Computed values

We ran r²SCAN+rVV10 on InAlN2 (space group Pmc2_1, No. 26) and found that its volume is 12.7 Å³/atom.
When a (102) slab of SrCaPb (space group Pnma, No. 62) is calculated with r2SCAN meta-GGA, the surface energy is 0.69 J/m2.